HSE06 gives substitutional Te on the Sb site (site 3 of 3) in AsIn$_{6}$P$_{2}$Sb$_{3}$ (Pm) (site fraction 1/6) (remark: doubtful: it includes the strain energy of another functional's geometry) a substitution energy of 0.16 eV.
r2SCAN predicts that substitutional Br on the B site (6-fold site) in B$_{3}$Ru$_{2}$ (P6$_{3}$/mmc) (site fraction 1/24) has a substitution energy of 7.33 eV.
rVV10 gives substitutional Ga on the Pd site in PdSe$_{3}$Sn (C2/m) (site fraction 1/6) (remark: doubtful) a substitution energy of 0.04 eV.
PBEsol gives substitutional Nb on the Mo site in CMo$_{2}$Si (P$\bar{6}$m2) (site fraction 1/18) a substitution energy of -0.23 eV.